DFT results

[LC-ωPBE-D3(BJ)/SMD//B3LYP-D4] the aqueous cleavage of the Si-H bond of Si(OH)-H on an edge of a ten-atom cage cut from silicon and capped with H, as on a (100) face (a cluster model of silicon) by F⁻, 3 further explicit waters, etchant at 1 mol/L, associative path (remark: this method missed its lab check): ΔG‡(25 °C, largest rise from reactants or any earlier minimum) = 92.8 kJ/mol, lg(k/s⁻¹) per bond from Eyring theory at 25 °C and c(etchant) = 1 mol/L = -3.5